ordered Mg₀.₅Zn₀.₅S (Pmn2₁), (110) facet, film thickness 10.1 Å | DFT-PBEsol | surface energy γ: 0.51 J m-2
Sc2Pt4AlGe (Amm2), (010) surface, 8.8 Å film | r²SCAN+SOC (remark: doubtful: it includes the strain energy of another functional's geometry) | surface energy γ: 1.76 J m-2
Rh₂B (Pnma), (010) facet, film thickness 5.7 Å | r²SCAN+D3(BJ) | surface energy γ: 2.47 J m-2
Cu₂PtFe (P4mm), (110) facet, film thickness 3.8 Å | DFT-r2SCAN (remark: doubtful: it includes the strain energy of another functional's geometry) | surface energy γ: 1.90 J m-2
MnCaF₆ (C2/m), (010) facet, film thickness 8.6 Å | DFT-HSE06 | surface energy γ: 0.60 J m-2
IrTiGe (P-6m2), (11-20) facet, film thickness 10.6 Å | HSEsol (remark: doubtful: it includes the strain energy of another functional's geometry) | surface energy γ: 2.42 J m-2
CsErS2 (R-3m), (11-20) surface, 4.0 Å film | MACE-MPA-0 (machine-learned potential) | surface energy γ: 0.31 J m-2
Pd₈Te (I4/mmm), (110) facet, film thickness 11.7 Å | r²SCAN+SOC (remark: doubtful: it includes the strain energy of another functional's geometry) | surface energy γ: 1.70 J m-2
ZnPd₂Sc₃ (P4/mmm), (110) facet, film thickness 9.3 Å | DFT-r2SCAN | surface energy γ: 1.35 J m-2
W₄VNb₅ (P4/mmm), (101) facet, film thickness 6.3 Å | MACE-MPA-0 (machine-learned potential) | surface energy γ: 3.06 J m-2
Ga₂Zn₂MgBa (P-3m1), (11-20) facet, film thickness 8.8 Å | DFT-PBEsol | surface energy γ: 0.80 J m-2
CeSI (Pbca), (001) surface, 11.1 Å film | DFT-PBEsol | surface energy γ: 0.65 J m-2
lutetium oxyselenide (P6₃/mmc), (11-20) facet, film thickness 3.7 Å | DFT-PBEsol | surface energy γ: 0.99 J m-2
Ni₄Co₃Fe₂ (C2/m), (001) facet, film thickness 10.5 Å | DFT-PBEsol | surface energy γ: 2.81 J m-2
InCuPt₂ (I4/mmm), (100) facet, film thickness 6.0 Å | DFT-HSE06 (remark: doubtful: it includes the strain energy of another functional's geometry) | surface energy γ: 1.54 J m-2
Sn₂CdBeAs₄ (I-4), (100) facet, film thickness 8.7 Å | PET-OMat-S+D3(BJ) (machine-learned potential) | surface energy γ: 0.85 J m-2
Ta2Rh2In (I4/mmm), (001) surface, 8.4 Å film | DFT-PBEsol | surface energy γ: 3.75 J m-2
InSiO₃ (P-31m), (11-20) facet, film thickness 4.8 Å | DFT-r2SCAN | surface energy γ: 0.90 J m-2
FeNi₃ (P4/nmm), (100) facet, film thickness 7.3 Å | BLYP (remark: doubtful: it includes the strain energy of another functional's geometry) | surface energy γ: 1.97 J m-2
Al₂Ni₂PtCo (P4mm), (110) facet, film thickness 8.0 Å | SOGGA (remark: doubtful: it includes the strain energy of another functional's geometry) | surface energy γ: 2.11 J m-2
Hg2Zn3S4Se (Cm), (010) surface, 7.9 Å film | BEEF-vdW (remark: doubtful: it includes the strain energy of another functional's geometry) | surface energy γ: 0.31 J m-2
ordered InP₀.₂As₀.₈ (I4/mmm), (100) facet, film thickness 7.9 Å | WC (remark: doubtful: it includes the strain energy of another functional's geometry) | surface energy γ: 0.61 J m-2
RhLaGe (P6₃/mmc), (11-20) facet, film thickness 6.4 Å | DFT-r2SCAN | surface energy γ: 1.34 J m-2
Ba₂N₂At (C2/c), (010) facet, film thickness 4.4 Å | DFT-HSE06 (remark: doubtful: it includes the strain energy of another functional's geometry) | surface energy γ: 0.36 J m-2